Simulation summary

According to r2SCAN shifted to the HSE06 gap, Ca2 K2 O6 W1 [C2/m] has an onset of direct absorption at 1 per μm of 5.28 eV, a calculated onset above band gap of 0.34 eV, an onset of direct absorption at 10 per μm of 5.47 eV, a direct absorption at 589 nm of 0.00 per μm and an efficiency of an ideal solar cell 0.5 μm thick by direct absorption of 0.0 %.